Computed values

PBEsol predicts that Sr₄Zn in I4/mmm has a density of states within about 0.2 eV of the Fermi energy of 0.954 states/eV per atom, a Voigt–Reuss–Hill shear modulus of 11.29 GPa, a Young's modulus (Voigt–Reuss–Hill average) of 27.64 GPa, an elastic stiffness coefficient c11 of 38.32 GPa, an elastic stiffness coefficient c12 of 1.53 GPa and an elastic stiffness coefficient c13 of 10.71 GPa.
rev-vdW-DF2 gives layered perovskite MoO₄Sr₂ in I4/mmm a density of states within about 0.2 eV of the Fermi energy of 0.371 states/eV per atom.
r2SCAN gives CuSiP2 in I-42d (-3.6% uniaxial strain along [100], other dimensions held) a density of states within about 0.2 eV of the Fermi energy of 0.496 states/eV per atom and a uniaxial stress (+ tensile, − compressive) of -3.875 GPa.
r2SCAN predicts that Cd₃Rh₂ in P-3m1 has a density of states within about 0.2 eV of the Fermi energy of 0.343 states/eV per atom.
PBEsol predicts that Pd₄SbSn in P4mm has a density of states within about 0.2 eV of the Fermi energy of 0.472 states/eV per atom.
HISS gives O₂SbTi₃ in P-3m1 (at 9 GPa) a density of states within about 0.2 eV of the Fermi energy of 0.470 states/eV per atom.
LDA predicts that MoP (molybdenum monophosphide) in P6₃/mmc (-1% biaxial strain in the (0001) plane) has a density of states within about 0.2 eV of the Fermi energy of 0.415 states/eV per atom, an average Fermi velocity of 6.099 10⁵ m/s, a strain energy of 3.237 meV atom⁻¹ and a direction-averaged in-plane stress σip (positive for tension) of -3.839 GPa.
PBEsol predicts that Sr2Rh2GeSi in P4mm (-1% biaxial strain in the (001) plane) has a density of states within about 0.2 eV of the Fermi energy of 0.519 states/eV per atom and a direction-averaged in-plane stress σip (positive for tension) of -1.338 GPa.
MS2 predicts that Ca₂PtRh₃ in R-3m (at 7.5 GPa) has a density of states within about 0.2 eV of the Fermi energy of 0.676 states/eV per atom.
PBEsol gives Co₅Ir₂ in R-3m (+0.75% biaxial strain in the (0001) plane) a density of states within about 0.2 eV of the Fermi energy of 1.354 states/eV per atom, an electron spin polarization in an energy window around EF of -26.61 %, a maximum spin magnetic moment on a single atom of 1.723 μ_B, a strain energy of 2.344 meV atom⁻¹ and a direction-averaged in-plane stress σip (positive for tension) of 4.394 GPa.
HISS predicts that Fe4ZnGa3 in R-3m (-2.4% uniaxial strain along [1-100], other dimensions held) has a density of states within about 0.2 eV of the Fermi energy of 0.194 states/eV per atom, an electron spin polarization in an energy window around EF of -13.95 % and a maximum spin magnetic moment on a single atom of 2.692 μ_B.
r2SCAN gives CoIr₂Si₄ in C2/m a density of states within about 0.2 eV of the Fermi energy of 0.267 states/eV per atom, an electron spin polarization in an energy window around EF of 8.66 % and a maximum spin magnetic moment on a single atom of 0.576 μ_B.
LDA predicts that MnRh₆Ta in P4/mmm has a density of states within about 0.2 eV of the Fermi energy of 0.950 states/eV per atom, an electron spin polarization in an energy window around EF of 35.09 % and a maximum spin magnetic moment on a single atom of 2.843 μ_B.
GFN1-xTB (tight binding) gives AsB₃InP₃ in Cm (+0.5% biaxial strain in the (001) plane) a density of states within about 0.2 eV of the Fermi energy of 0.032 states/eV per atom.
rSCAN gives Co₃V in Pm-3m a density of states within about 0.2 eV of the Fermi energy of 0.653 states/eV per atom and an average Fermi velocity of 3.123 10⁵ m/s.
PBEsol predicts that Al₄CaMg in F-43m has a density of states within about 0.2 eV of the Fermi energy of 0.442 states/eV per atom, a Voigt–Reuss–Hill shear modulus of 26.34 GPa, a Young's modulus (Voigt–Reuss–Hill average) of 69.09 GPa, an elastic stiffness coefficient c11 of 102.6 GPa, an elastic stiffness coefficient c12 of 40.39 GPa and an elastic stiffness coefficient c44 of 23.57 GPa.